DFT results

AuSbAsCl (R3m); PET-MAD-S 1.6 (machine-learned potential); lowest optical phonon at the zone centre (negative if imaginary) 65.73 cm⁻¹
HfSiCN (R3m); PET-OMat-S (machine-learned potential); lowest optical phonon at the zone centre (negative if imaginary) 32.60 cm⁻¹
tin tungsten oxide SnWO5 (Amm2); SevenNet-0 (machine-learned potential); lowest optical phonon at the zone centre (negative if imaginary) -59.61 cm⁻¹
tetragonal SrTiO3 (I4/mcm), +2% uniaxial strain along [001]; rigid-ion Morse (force field) (remark: doubtful: the result may have an error that comes from the set-up or the analysis); lowest optical phonon at the zone centre (negative if imaginary) 164.2 cm⁻¹
cubic CaVO3 (Pm-3m); MACE-MPA-0 (machine-learned potential); lowest optical phonon at the zone centre (negative if imaginary) -43.14 cm⁻¹
SrB6 (Pm-3m), -0.8% uniaxial strain along [110]; PET-OMAD-S (machine-learned potential); lowest optical phonon at the zone centre (negative if imaginary) 204.0 cm⁻¹
HfSn2GeO8 (Cmm2); MACE-MPA-0 (machine-learned potential); lowest optical phonon at the zone centre (negative if imaginary) 106.7 cm⁻¹
AlGa2N3 (P3m1); PET-OMat-S (machine-learned potential); lowest optical phonon at the zone centre (negative if imaginary) 124.4 cm⁻¹
As2S3, isolated sheet; DFT (PBEsol); lowest optical phonon at the zone centre (negative if imaginary) 18.71 cm⁻¹
Ni2Cu3Al3 intermetallic (C2/m); PET-OMat-S (machine-learned potential); lowest optical phonon at the zone centre (negative if imaginary) 68.57 cm⁻¹
lanthanum cobalt iodide La2Co2I (P-6m2); PET-OMat-S (machine-learned potential); lowest optical phonon at the zone centre (negative if imaginary) 52.55 cm⁻¹
half-Heusler HfNiSi, at 8 GPa; DFT (r2SCAN); lowest optical phonon at the zone centre (negative if imaginary) 261.4 cm⁻¹